| Crystal | measured | Method | Second-order elastic constant C44 [GPa] | Polycrystalline Poisson's ratio ν (Hill average) | Longitudinal acoustic velocity (polycrystalline average) [km s⁻¹] | Polycrystalline shear wave velocity [km s⁻¹] | Elastic Debye temperature θ_D [K] |
|---|---|---|---|---|---|---|---|
| 2H-gallium monoarsenide | GaAs (F-43m): Poisson's ratio = 0.24, longitudinal speed of sound = 5.24 km/s, transverse speed of sound = 3.35 km/s (300 K); GaAs (zincblende, F-43m): Debye temperature = 344 K (300 K) | PET-MAD-S 1.6 (machine-learned potential) | 33.25 | 0.238 | 4.720 | 2.766 | 321.8 |